Relaxed structures from a DFT study of the aqueous equilibrium [Fe(C2H3N3)(H2O)5]²⁺ + C2H3N3 ⇌ [Fe(C2H3N3)2(H2O)4]²⁺ + H2O; ligand, in any protonation state: 1,2,4-triazole

They can include metastable forms and fragments. Learned potentials proposed many of the starting structures.

A dissolved species (4 C, 1 Fe, 14 H, 6 N and 4 O atoms, charge +2, quintet), relaxed in B3LYP-D4 in a continuum of water:
29
pbc="F F F"
Fe -0.06 -0.052 0.129
C -1.956 -2.231 -2.936
N -2.024 -3.244 -2.033
C -1.452 -2.778 -0.896
N -1.055 -1.541 -1.099
N -1.373 -1.192 -2.388
H -2.335 -2.293 -3.955
H -1.346 -3.346 0.025
C 2.844 2.576 1.615
N 1.804 3.202 2.229
C 0.691 2.517 1.883
N 1.035 1.519 1.096
N 2.398 1.554 0.925
H 3.882 2.892 1.699
H -0.317 2.763 2.21
O 0.074 -1.455 1.758
O 1.934 -0.728 -0.507
O -0.334 1.191 -1.637
O -2.001 0.55 0.923
H 0.475 1.542 -2.041
H -2.087 1.397 1.388
H 0.971 -1.748 1.99
H 2.096 -0.82 -1.459
H -0.717 0.552 -2.287
H 1.851 4.026 2.831
H -0.342 -1.19 2.594
H 2.519 -0.002 -0.189
H -2.751 0.511 0.309
H -2.425 -4.171 -2.179

A dissolved species (4 C, 1 Fe, 12 H, 6 N and 3 O atoms, charge +2, quintet), relaxed in B3LYP-D4 in a continuum of water:
26
pbc="F F F"
Fe 0.193 -0.508 0.538
C -2.057 2.97 0.714
N -0.854 3.599 0.604
C 0.079 2.626 0.532
N -0.527 1.456 0.594
N -1.879 1.672 0.709
H -3.011 3.489 0.792
H 1.15 2.793 0.438
C 1.748 -1.317 -2.041
N 0.59 -1.365 -1.312
C -0.237 -2.109 -2.051
N 0.409 -2.478 -3.156
N 1.669 -1.987 -3.171
H 2.64 -0.783 -1.719
H -1.264 -2.38 -1.813
O -1.91 -1.057 0.504
O 0.363 -1.578 2.318
O 2.241 0.113 0.819
H -0.688 4.606 0.58
H 0.057 -3.052 -3.923
H -2.385 -0.217 0.689
H -2.259 -1.724 1.116
H 1.047 -1.327 2.962
H -0.437 -1.785 2.83
H 2.901 -0.55 1.078
H 2.421 0.893 1.367

A dissolved species (4 C, 1 Fe, 14 H, 6 N and 4 O atoms, charge +2, quintet), relaxed in B3LYP-D4 in a continuum of water:
29
pbc="F F F"
Fe 0.037 0.125 0.103
C -0.662 2.098 -3.526
N -1.671 2.725 -2.864
C -1.659 2.235 -1.603
N -0.688 1.352 -1.501
N -0.056 1.263 -2.718
H -0.413 2.278 -4.571
H -2.348 2.532 -0.815
C 0.645 -3.336 2.423
N 1.598 -2.612 3.067
C 1.6 -1.387 2.488
N 0.692 -1.368 1.536
N 0.087 -2.599 1.492
H 0.399 -4.37 2.658
H 2.252 -0.565 2.774
O 1.537 -0.513 -1.375
O -1.322 0.947 1.596
O -1.379 -1.432 -0.455
O 1.499 1.527 0.838
H -2.311 3.425 -3.241
H 2.194 -2.926 3.833
H 1.585 -1.458 -1.588
H 1.238 -0.055 -2.194
H -1.775 0.317 2.179
H -1.999 1.588 1.327
H -1.342 -1.737 -1.376
H -1.086 -2.193 0.104
H 1.153 2.36 1.199
H 2.197 1.779 0.212

A dissolved species (4 C, 1 Fe, 14 H, 6 N and 4 O atoms, charge +2, quintet), relaxed in B3LYP-D4 in a continuum of water:
29
pbc="F F F"
Fe 0.395 0.167 -0.999
C 2.121 -1.099 2.597
N 1.521 -2.293 2.337
C 0.909 -2.157 1.139
N 1.125 -0.938 0.691
N 1.891 -0.267 1.611
H 2.699 -0.89 3.496
H 0.334 -2.933 0.64
C -3.436 0.419 0.689
N -2.95 1.51 1.341
C -1.68 1.678 0.907
N -1.407 0.734 0.031
N -2.515 -0.063 -0.109
H -4.441 0.025 0.825
H -1.007 2.465 1.236
O 1.528 1.831 -0.14
O -0.068 1.37 -2.747
O 2.09 -0.606 -2.13
O -0.86 -1.472 -1.777
H 1.531 -3.126 2.927
H -3.444 2.089 2.022
H 1.932 1.415 0.656
H 2.262 2.187 -0.664
H -0.096 2.332 -2.619
H -0.88 1.15 -3.23
H 2.256 -0.155 -2.975
H 2.948 -0.624 -1.675
H -1.727 -1.284 -1.347
H -1.03 -1.463 -2.732

A dissolved species with 12 outer waters (4 C, 1 Fe, 38 H, 6 N and 16 O atoms, charge +2, quintet), relaxed in B3LYP-D4 in a continuum of water:
65
pbc="F F F"
Fe -0.737 0.256 0.137
C 0.637 -1.404 3.754
N 0.002 -2.532 3.34
C -0.565 -2.22 2.153
N -0.289 -0.967 1.856
N 0.474 -0.446 2.871
H 1.194 -1.326 4.685
H -1.152 -2.905 1.545
C -4.362 2.111 1.417
N -3.696 2.177 2.6
C -2.488 1.61 2.385
N -2.419 1.216 1.131
N -3.604 1.531 0.519
H -5.372 2.485 1.261
H -1.709 1.503 3.136
O 0.547 1.773 1.229
O -1.028 1.409 -1.707
O 1.023 -0.519 -0.782
O -2.075 -1.223 -0.706
H -0.04 -3.451 3.835
H -4.037 2.574 3.476
H 0.719 1.256 2.048
H 1.447 1.931 0.827
H -0.845 2.382 -1.664
H -1.952 1.291 -2.03
H 1.246 -0.076 -1.639
H 1.847 -0.505 -0.226
H -2.664 -0.874 -1.4
H -1.783 -2.13 -0.983
O 2.991 2.159 0.189
H 3.286 1.228 0.146
H 2.829 2.447 -0.739
O -0.083 -4.954 4.705
H -0.982 -5.279 4.87
H 0.36 -5.683 4.242
O 1.63 -1.801 -4.33
H 2.513 -1.835 -4.729
H 1.53 -0.876 -4.009
O 3.929 -2.945 -0.745
H 3.048 -3.105 -1.163
H 4.111 -3.739 -0.219
O 1.383 -3.029 -1.859
H 1.191 -2.183 -1.39
H 1.502 -2.727 -2.793
O -0.634 4.221 1.13
H -0.081 4.869 1.591
H -0.209 3.344 1.304
O 3.335 -0.64 0.579
H 3.202 -0.813 1.524
H 3.637 -1.499 0.184
O 2.227 3.099 -2.301
H 2.75 3.766 -2.77
H 1.374 3.538 -2.061
O -0.258 3.999 -1.533
H -0.395 4.212 -0.571
H -0.731 4.681 -2.033
O -1.234 -3.709 -1.366
H -0.288 -3.579 -1.624
H -1.669 -4.059 -2.158
O 1.185 0.706 -3.201
H 1.691 1.535 -3.041
H 0.272 0.939 -2.917
O -3.616 0.698 -2.1
H -4.311 1.029 -2.687
H -3.806 1.057 -1.191
